Computed values

Crystal, Space group, System, Functional, Remark, Formation energy [eV]
HfSc₁₄Mg, "P4/mmm, No. 123", "neutral Sc vacancy (VSc) (site 1 of 5), 32-atom cell, from the pure elements", HSE06 hybrid DFT, doubtful: it includes the strain energy of another functional's geometry, 1.71